1. adsorption of HBr on GaAs(100)-(2×2) with As–As dimers, each bonded to one H, molecular adsorbate, areal density 0.78 nm⁻²: r2SCAN+rVV10 (remark: not checked against measurements) ΔE_ads (negative means binding) -0.37 eV
2. hydroxylated anatase TiO2(001) (4.7 terminal OH nm⁻²), reaction O-Ti(OtBu)3* + H2O → O-Ti(OH)(OtBu)2* + tBuOH (co-reactant's ligand exchange; following O-H* + Ti(OtBu)4 → O-Ti(OtBu)3* + tBuOH; the grafted Ti is bonded to one O and one OH of the surface), 1.28 nm² surface cell: rev-vdW-DF2//r2SCAN+rVV10 (remark: r2SCAN+rVV10 missed its lab check on barriers; the path ends above the lowest product, and the step's own rise may be far lower) effective energy barrier including the desorption step (largest climb from any state to any later state) 1.03 eV